First-principles data

RuAl(110) (clean surface), surface Ru atom (bonded to H, 6 Al and 4 Ru; level with the adsorbate-free surface's top heavy atom) beside reacted HCl (split into Cl (on Al and Ru) and H (on Ru)), surface coverage 1.00 nm⁻² / RPBE ΔSCF on r2SCAN+rVV10 geometries (remark: its lab check passed, but had no case like this; other products may be lower) / Ru 3d5/2 core-level shift with respect to the substrate line -0.07 eV